Si₇Ge₂Sn₅ (#1), neutral tin monovacancy (site 1 of 5), vs. pure elements, 42 atoms/cell / PET-OMat-S (machine-learned potential) / E_form 1.49 eV
Pd2InGa (P63/mmc), (10-10) surface, 10.8 Å film / r2SCAN meta-GGA / avg. NN distance rNN 2.568 angstrom / slab thickness d between the centres of the outermost atoms 9.529 angstrom / shortest interatomic contact 2.446 angstrom
ordered CdS₀.₂₅Se₀.₇₅(010) slab (#12), 7.9 Å thick film / r2SCAN+SOC / E_vac − E_VBM 5.29 eV
MnCu₃Al₆(11-20) slab (#156), 4.1 Å thick film / r2SCAN meta-GGA / surface energy γ 1.26 J/m²
Pt₂Ni₃Sn₄ (#156) / MS-B86bl / mean density of states in a window of roughly ±0.4 eV centred on EF 0.434 states/eV per atom
Hg2Zn2S3Te (Pm), Ga substituting for Zn (site 2 of 4), 1 in 8 / HSE06 hybrid DFT (remark: doubtful: it includes the strain energy of another functional's geometry) / energy of substitution 1.02 eV
TiIrZn2 (P21/m) / r2SCAN meta-GGA / a-axis length 5.337 angstrom / b-axis lattice constant 4.260 angstrom / lattice constant c 5.435 angstrom / theoretical density 10.70 g/cm3 / avg. NN distance rNN 2.543 angstrom / lattice angle β of the conventional cell 111.3 degrees
Cu4BiP10 (R3m), neutral O interstitial, 30-atom cell / GGA-PBEsol / mean density of states in a window of roughly ±0.4 eV centred on EF 0.065 states/eV per atom